{"formula": "Sc2MnAuC", "sg": "P4/mmm", "xc": "r²SCAN", "remark": "not the ground state", "formation energy per atom [eV atom⁻¹]": -0.7}